First-principles data

Calculations on InMe3 adsorbed on fluorinated monoclinic ZrO2(001), with 7.5 bridging F per nm² (coverage 0.93 per nm², intact) with ωB97M-V//r2SCAN+rVV10 (remark: not checked against measurements) yield a binding energy to the surface (negative if bound) of -1.13 eV.
Calculations on atomic N adsorbed on bare Ge(111), with adatoms and rest atoms (2×2) (adsorbate loading of 0.60 per nm²) with r2SCAN+rVV10 (remark: this method missed its lab check; a bond of the surface opens) yield a binding energy to the surface (negative if bound) of -3.64 eV and an adsorption energy relative to ½ N₂ of 1.16 eV.
With RPBE//rev-vdW-DF2, we obtain for SiH2Cl2 adsorbed on Si-terminated TaSi2(10-12) precovered with 9.2 Cl per nm² (1.53 nm² cell) (remark: the same calculation in rev-vdW-DF2 missed its lab check on clean surfaces; the surface itself rearranges; the layer rearranges into a lower form than its reference; it may split as it lands; may include a further rebuilding of the surface; the layer is metastable) a ΔE_ads (negative for stable adsorption) of 0.18 eV.
Calculations on WCl₆ on a Si(100)-(2×1) slab whose dimers each hold one OH and one H, with all OH on the same side of the row (non-dissociative adsorption, θ = 0.85 nm⁻²) with HSE06-D3//r2SCAN+rVV10 (remark: not checked against measurements; its spin isn't that in which it was relaxed; the program warned about an electronic state; the gap nearly closes, so it's sensitive to the cell and method; the surface is metastable, as it has a lower form; at best metastable, as a reacted form is lower in r2SCAN+rVV10) yield a binding energy to the surface (negative if bound) of -0.81 eV.
With rev-vdW-DF2, we obtain for AlH3(N(CH3)3) adsorbed on Al-terminated RuAl(100) precovered with 13.0 F per nm² (1.07 nm² surface supercell) (remark: this method missed its lab check on clean surfaces; the layer rearranges into a higher form than its reference, and a lower one may exist; an adsorbed state may be short-lived) a ΔE_ads (negative for stable adsorption) of -2.15 eV and a shift in adsorption energy vs. the clean surface (positive if weaker) of -0.04 eV.
Calculations on Al(hfac)I2 adsorbed on Al/Cu-terminated θ-CuAl2(101) (hfac: hexafluoroacetylacetonate) with rev-vdW-DF2 (remark: this method missed its lab check; some starts fell apart, so it may be short-lived) yield a ΔE_ads (negative for stable adsorption) of -1.88 eV and an E_form (ref. Al(s), HI(g), H₂O(g), CH₄(g), HF(g), H₂(g)) of 4.22 eV.
With HSE06-D3//r2SCAN+rVV10, we obtain for ZnEt2 adsorbed on bare tetragonal SrTiO3(001), SrO-ended (coverage 0.83 per nm², intact) (remark: not checked against measurements; the real surface's reconstruction is left out) a binding energy to the surface (negative if bound) of -1.77 eV.
Calculations on CH₄ adsorbed on fluorinated MgO(111) with 13.1 bridging F per nm² (non-dissociative adsorption, θ = 1.09 nm⁻²) with HSE06-D3//r2SCAN+rVV10 (remark: not checked against measurements) yield a binding energy to the surface (negative if bound) of -0.15 eV.
With r2SCAN+rVV10//rev-vdW-DF2, we obtain for Al(CH₃)₃ on Al/Ni-terminated NiAl(110) + 2.4 dmap/nm² precoverage (1.64 nm² cell, dmap: 1-dimethylamino-2-propoxide) (remark: the same calculation in rev-vdW-DF2 missed its lab check on clean surfaces; the layer has a lower arrangement that the search missed) a ΔE_ads (negative for stable adsorption) of -0.43 eV.
With r2SCAN+rVV10, we obtain for HBr on the fluorinated hexagonal La₂O₃(0001) surface (F coverage 15.0 per nm²) (non-dissociative adsorption, θ = 0.83 nm⁻²) (remark: not checked against measurements; one of several forms of this termination; the surface is metastable, as it has a lower form; at best metastable, as a reacted form is lower in r2SCAN+rVV10) a binding energy to the surface (negative if bound) of -0.39 eV.
With RPBE-D3//r2SCAN+rVV10, we obtain for CoCp(CO)2 adsorbed on hydroxylated bixbyite In2O3(111), with 3.4 bridging OH per nm² (non-dissociative adsorption, θ = 0.56 nm⁻²) (remark: not checked against measurements; a bond of the surface opens) a binding energy to the surface (negative if bound) of -0.47 eV.
Calculations on incoming I atom adsorbed on Rh(111) with 9.9 F per nm² already on the surface (1.01 nm² surface supercell) with r2SCAN+rVV10//rev-vdW-DF2 (remark: the same calculation in rev-vdW-DF2 missed its lab check on clean surfaces; the slab's lower magnetic state isn't used) yield a ΔE_ads (negative for stable adsorption) of -3.11 eV and a shift in adsorption energy vs. the clean surface (positive if weaker) of 0.51 eV.
With vdW-DF2, we obtain for SiH3(NMe2) adsorbed on Co(0001), with a full layer of H in fcc hollows (non-dissociative adsorption, θ = 1.19 nm⁻²) (remark: not checked against measurements) a binding energy to the surface (negative if bound) of -0.46 eV.
Calculations on SiH₂Cl₂ adsorbed on Cl-precovered (8.7 nm⁻²) Si-terminated NiSi₂(111) (1.15 nm² surface supercell) with optB88-vdW//rev-vdW-DF2 (remark: the same calculation in rev-vdW-DF2 missed its lab check on clean surfaces; the surface itself rearranges) yield a ΔE_ads (negative for stable adsorption) of -0.37 eV and a shift in adsorption energy vs. the clean surface (positive if weaker) of 0.08 eV.
With r2SCAN+rVV10//rev-vdW-DF2, we obtain for CH3CH2I adsorbed on Ru(0001) precovered with 4.9 C2H5 per nm² (1.02 nm² cell) (remark: the same calculation in rev-vdW-DF2 missed its lab check on clean surfaces; the layer has a lower arrangement that the search missed; the search may have missed a lower arrangement of the layer) a ΔE_ads (negative for stable adsorption) of -1.03 eV and a shift in adsorption energy vs. the clean surface (positive if weaker) of 0.61 eV.
With rev-vdW-DF2, we obtain for AlH2(acac) adsorbed on Al/Cu-terminated η2-CuAl(001) (axes b < c < a) (acac: acetylacetonate) (remark: this method missed its lab check) a ΔE_ads (negative for stable adsorption) of -2.71 eV and a formation energy taking Al(s), CH₄(g), H₂O(g) and H₂(g) as the reference states of 1.52 eV.
With rev-vdW-DF2//r2SCAN+rVV10, we obtain for NH adsorbed on bare monoclinic HfO2(-111) (coverage 0.76 per nm², intact) (remark: not checked against measurements) a binding energy to the surface (negative if bound) of -2.54 eV.
With rev-vdW-DF2//r2SCAN+rVV10, we obtain for Sn(NMe2)4 adsorbed on GaN(0001), with NH2 on three in four of the top Ga atoms and NH3 on the rest (non-dissociative adsorption, θ = 0.95 nm⁻²) (remark: not checked against measurements; the slab has an unscreened polarization field) a binding energy to the surface (negative if bound) of -0.60 eV.
With RPBE-D3//r2SCAN+rVV10, we obtain for CoCp2 adsorbed on bare rutile TiO2(110) (non-dissociative adsorption, θ = 0.87 nm⁻²) (remark: not checked against measurements; the gap nearly closes, so it's sensitive to the cell and method; depends on the slab's thickness) a binding energy to the surface (negative if bound) of -1.62 eV.
With HSE06-D3//r2SCAN+rVV10, we obtain for zinc-blende ZnS(110) with one H₂S per top-layer Zn, one in three split into SH and H, with adsorbed ZrCl₄ (non-dissociative adsorption, θ = 0.82 nm⁻²) (remark: not checked against measurements; at best metastable, as a reacted form is lower in r2SCAN+rVV10) a binding energy to the surface (negative if bound) of -1.15 eV.
Calculations on iPrOH adsorbed on fluorinated wurtzite ZnO(10-10), with 11.9 F per nm² (non-dissociative adsorption, θ = 0.75 nm⁻²) with HSE06-D3//r2SCAN+rVV10 (remark: not checked against measurements; the surface is metastable, as it has a lower form; a bond of the surface opens) yield a binding energy to the surface (negative if bound) of -1.15 eV.
Calculations on Sc(Me-amd)3 adsorbed on Al/Sc-terminated Al3Sc(111) precovered with 6.9 H per nm² (2.03 nm² cell, Me-amd: N,N'-dimethylacetamidinate) with r2SCAN+rVV10//rev-vdW-DF2 (remark: the same calculation in rev-vdW-DF2 missed its lab check on clean surfaces; the search may have missed a lower arrangement of the layer) yield a ΔE_ads (negative for stable adsorption) of -2.00 eV.
Calculations on NH₂ adsorbed on bare rutile-phase GeO₂(110) (non-dissociative adsorption, θ = 0.93 nm⁻²) with rev-vdW-DF2//r2SCAN+rVV10 (remark: not checked against measurements; depends on the slab's thickness) yield a binding energy to the surface (negative if bound) of -1.52 eV.
With HSE06-D3//r2SCAN+rVV10, we obtain for SiMe3(NHSiMe3) adsorbed on bare rutile SnO2(110) (coverage 0.78 per nm², intact) (remark: not checked against measurements; depends on the slab's thickness; at best metastable, as a reacted form is lower in r2SCAN+rVV10) a binding energy to the surface (negative if bound) of -2.42 eV.
With RPBE-D3//r2SCAN+rVV10, we obtain for SiH3(NMe2) adsorbed on bare monoclinic WO3(001) (non-dissociative adsorption, θ = 0.92 nm⁻²) (remark: not checked against measurements; at best metastable, as a reacted form is lower in r2SCAN+rVV10) a binding energy to the surface (negative if bound) of -0.85 eV.
With r2SCAN+rVV10//rev-vdW-DF2, we obtain for WOCl4 adsorbed on Si-terminated tetragonal WSi2(112) precovered with 6.4 Cl per nm² (1.24 nm² cell) (remark: the same calculation in rev-vdW-DF2 missed its lab check on clean surfaces; the surface itself rearranges; the layer has a lower arrangement that the search missed; may include a further rebuilding of the surface) a ΔE_ads (negative for stable adsorption) of -0.50 eV.
With r2SCAN+rVV10//rev-vdW-DF2, we obtain for TiCpCl3 adsorbed on Al-terminated γ-TiAl(110) precovered with 6.6 H per nm² (1.37 nm² cell) (remark: the same calculation in rev-vdW-DF2 missed its lab check on clean surfaces; the energy of spin polarization is rev-vdW-DF2's; the layer rearranges into a lower form than its reference; the slab's lower magnetic state isn't used) a ΔE_ads (negative for stable adsorption) of -1.85 eV.
Calculations on Ir(hfac)(CO)2 adsorbed on Ir(211) precovered with 5.5 CH3 per nm² (1.82 nm² cell, hfac: hexafluoroacetylacetonate) with rev-vdW-DF2 (remark: this method missed its lab check on clean surfaces) yield a ΔE_ads (negative for stable adsorption) of -2.65 eV.
Calculations on CH3 adsorbed on Mo(321) precovered with 6.3 Br per nm² (1.11 nm² cell) with RPBE//rev-vdW-DF2 (remark: the same calculation in rev-vdW-DF2 missed its lab check on clean surfaces) yield a ΔE_ads (negative for stable adsorption) of -1.45 eV and a shift in adsorption energy vs. the clean surface (positive if weaker) of 0.89 eV.
Calculations on CH3CH2SH on clean Cu(110) (non-dissociative adsorption, θ = 0.93 nm⁻²) with vdW-DF2 (remark: the same calculation in r2SCAN+rVV10 missed its lab check) yield a binding energy to the surface (negative if bound) of -0.65 eV.
Calculations on CF4 adsorbed on fluorinated bixbyite Y2O3(111), with 3.1 bridging F per nm² (coverage 0.52 per nm², intact) with r2SCAN+rVV10 (remark: not checked against measurements) yield a binding energy to the surface (negative if bound) of -0.46 eV.
Calculations on AlH₃ adsorbed on Al-terminated D023-ZrAl₃(110) with RPBE//rev-vdW-DF2 (remark: the same calculation in rev-vdW-DF2 missed its lab check) yield a ΔE_ads (negative for stable adsorption) of -1.83 eV and an E_f relative to Al(s) and H₂(g) of -0.53 eV.